First-principles data

compound & symmetry & method & result \\
\hline
monoclinic Ca2RhTiO6 & P21/c & r2SCAN & μ_0M_s 0.10 T; spin polarization at E$_F$ -100 % \\
Ag$_2$HgGeTe$_4$ & #121 & r²SCAN+rVV10 & solar absorptance at zero transmittance 66 %; luminous transmittance T$_{lum}$ for a 10 nm thin film 53 %; spectral width of the hyperbolic regime 0.00 eV; avg. Im ε$_{inter}$ for λ from 800 to 2500 nm 7.7 \\
La$_3$Sc$_2$Sn$_3$ & #193 & r2SCAN & V/N 29.9 Å^3/atom \\
EuNi$_5$P$_3$ & #63 & r2SCAN & N(E$_F$) 0.54 per eV per atom \\
CuScSnTe$_3$ & #11 & r²SCAN+rVV10 shifted to the HSE06 gap & refractive index (589 nm, 8° from c) 5.32; index of refraction at 589 nm approximately perpendicular to the bc-plane 5.05; refractive index n along [010] at λ = 589 nm 5.67 \\
Sc3AuC & Pm-3m & r2SCAN & V/N 17.9 Å^3/atom \\
MgAu$_2$Sn & #63 & r2SCAN & free-carrier plasma frequency 6.46 eV; √⟨v_F²⟩ 9.79 ×10⁵ m/s; ρ$_{0λ}$ product 12.4 ×10⁻¹⁶ Ω m²; minimum plasma energy ħω_p 5.78 eV; maximum Drude plasma frequency 6.94 eV; resistivity–mean free path product along the best axis 10.8 ×10⁻¹⁶ Ω m² \\
LaYS3 & Pnma & r²SCAN+rVV10 & shear modulus μ 30.1 GPa; E 79.3 GPa; Poisson coefficient 0.32; D$_{calc}$ 4.29 g/cm^3; modulus of hydrostatic compression 69.3 GPa; universal elastic anisotropy index 0.51 \\
Sc$_3$IrPd$_2$Al$_3$ & #189 & r2SCAN & NN Pd–Al separation 2.59 Å; NN Ir–Al separation 2.60 Å; NN Sc–Ir separation 2.72 Å \\
YCo$_2$ & #191 & r2SCAN & worst-axis resistivity scaling figure of merit ρ$_0$ × λ 111 ×10⁻¹⁶ Ω m² \\
Au$_2$CuAl & #225 & r2SCAN & mean atoms-in-molecules (AIM) charge on Au -1.13 e; mean atoms-in-molecules (AIM) charge on Cu 0.32 e; mean atoms-in-molecules (AIM) charge on Al 1.94 e \\
rhombohedral Y8AuTe4Se3 & R-3m & r²SCAN+rVV10 & computed band gap 0.00 eV \\